DFT results

## aqueous conversion of [VO(C6H7O7)(OH)(H2O)]⁺ (distorted octahedral, singlet, ligand bound by 1 alcohol O and 2 carboxyl O, protonated at carboxyl O ×3) to [VO(C6H6O7)(H2O)2]⁺ (octahedral, singlet, ligand bound by 1 alcohol O and 2 carboxyl O, protonated at carboxyl O ×2), balanced by liquid water; ligand, in any protonation state: citrate
r²SCAN-D4/SMD//B3LYP-D4 with no outer waters results
remark: not checked against measurements
change in standard Gibbs free energy at 25 °C: 5.6 kJ mol⁻¹

## bare Ru(0001), ordered monolayer of the thiol C11H25NS (R-SH → RS* + ½ H2, R = 11-aminoundecyl), 4.54 molecules per nm², 2 per cell
r²SCAN+rVV10 on rev-vdW-DF2 geometries results
remark: this kind of calculation missed its lab check; such changes were mostly too negative
work function change upon coating: -2.13 eV

## otherwise H-passivated Si(110) surface, reaction Si3H8(g) → Si3H7* + H* (dissociative adsorption) at two bonded surface atoms (bare Si and bare Si), 1.25 nm² cell
r²SCAN+rVV10 results
Si-Si distance at the transition state (a bond that the reaction forms): 2.81 Å
TS bond length of the new H-Si bond: 1.58 Å
TS bond length of the scissile Si-H bond: 1.78 Å

## cyclo[CH2CHCHCHCHCHCHCH]* → cyclo[CHCHCHCHCHCHCHCH]* + H* on Cu(111)
rev-vdW-DF2 results
remark: not checked against measurements
surface reaction energy ΔE, each adsorbate in its own cell: -0.12 eV

## amorphous Ga-Zn oxide (Ga:Zn = 1:5), O atom (bonded to 1 Ga and 3 Zn; to 1 Ga and 2 Zn without the defect; 3.92 Å from the defect) at an O vacancy holding two H (charge +2; as one H on metal and a hydroxyl; the missing O was bonded to 4 Zn; nearest metals Zn at 2.1 Å, Zn at 2.2 Å, Zn at 2.3 Å, Zn at 2.8 Å and Zn at 3.7 Å)
LAK on r²SCAN geometries results
remark: such values missed their lab check; a learned potential made the glass; the sign means little, as η is near 1
C_Q(¹⁷O): -1.72 MHz

## AlN(0001), with NH2 on three in four of the top Al atoms and NH3 on the rest, after replacing 6.0 NH2 per nm² by Br, 1.00 nm² cell
r²SCAN+rVV10 results
remark: a rebuilt layer, which a real surface needn't reach; the polar slab has an unscreened field
mean Bader charge before the modification, lifted surface Al bonded to 1 Br of the added atoms: 2.50 e
mean q_Bader(Al) after modification, lifted surface Al bonded to 1 added Br atoms: 2.49 e

## WO(OH)* → WO* + OH* on W(110)
harmonic transition-state theory on rev-vdW-DF2 results
remark: this method missed its lab check on barriers
base-10 logarithm of the forward reaction rate constant in s⁻¹ at 200 °C: 1.2
base-10 logarithm of the forward reaction rate constant in s⁻¹ at 300 °C: 3.2
base-10 logarithm of the forward reaction rate constant in s⁻¹ at 400 °C: 4.6
log10 of the site-normalized backward rate constant in s⁻¹ at unit coverages, 300 °C: 9.9

## gaseous BCl2(NHMe), name: dichloro(methylamino)borane
binary-encounter-Bethe (BEB) theory on Hartree-Fock orbitals with an ωB97M-V threshold results
remark: not checked against measurements
Maxwell-averaged electron ionisation rate coefficient ⟨σv⟩ at Te = 2 eV: 2e-16 m³/s
Maxwell-averaged electron ionisation rate coefficient ⟨σv⟩ at Te = 3 eV: 1.9e-15 m³/s
Maxwell-averaged electron ionisation rate coefficient ⟨σv⟩ at Te = 5 eV: 1.4e-14 m³/s
Maxwell-averaged electron ionisation rate coefficient ⟨σv⟩ at Te = 10 eV: 8.1e-14 m³/s